Computed values

r2SCAN run on non-crystalline In-Ga oxide of metal composition In:Ga = 2:1, O atom (bonded to 2 In and 1 Ga; 2.67 Å from the defect) at interstitial H (charge +1; as a hydroxyl; nearest metals Ga at 2.4 Å, In at 2.4 Å, Ga at 2.6 Å, Ga at 2.6 Å and In at 2.8 Å) (remark: such values missed their lab check; a learned potential made the glass; includes a lasting rearrangement of the glass) finished: quadrupole coupling C_Q of ¹⁷O = 4.11 MHz, field-gradient asymmetry η = 0.16
r2SCAN run on non-crystalline Ga-Zn oxide of metal composition Ga:Zn = 2:1, O atom (bonded to 3 Ga; 2.77 Å from the defect) at an O vacancy holding one H (charge -1; as H on metal; the missing O was bonded to 2 Ga and 1 Zn; nearest metals Ga at 1.3 Å, Ga at 2.0 Å, Zn at 2.1 Å, Ga at 3.1 Å and Ga at 3.3 Å) (remark: such values missed their lab check; a learned potential made the glass; metals trap two of the electrons, and in HSE06 such forms are almost never as stable as charge +1) finished: quadrupole coupling C_Q of ¹⁷O = 6.28 MHz, field-gradient asymmetry η = 0.27
HSE06 on r2SCAN geometries run on amorphous In-Zn oxide (In:Zn = 1:1), O atom (bonded to 2 In and 2 Zn; 2.74 Å from the defect) at an O vacancy holding one H (charge -1; as H on metal; the missing O was bonded to 2 In and 1 Zn; nearest metals In at 1.6 Å, In at 1.8 Å, Zn at 2.3 Å, In at 3.2 Å and In at 3.3 Å) (remark: such values missed their lab check; a learned potential made the glass; the structure isn't a minimum in HSE06; it may ionize in a larger cell; metals trap two of the electrons, and in HSE06 such forms are almost never as stable as charge +1) finished: quadrupole coupling C_Q of ¹⁷O = 1.56 MHz
LAK on r2SCAN geometries run on amorphous In-Ga oxide (In:Ga = 1:1), O atom (bonded to 1 In and 2 Ga; 2.73 Å from the defect) at an O vacancy holding two H (charge +2; as one H on metal and a hydroxyl; the missing O was bonded to 1 In and 2 Ga; nearest metals Ga at 1.8 Å, Ga at 1.9 Å, In at 2.4 Å, Ga at 3.4 Å and In at 3.8 Å) (remark: such values missed their lab check; a learned potential made the glass) finished: quadrupole coupling C_Q of ¹⁷O = 3.82 MHz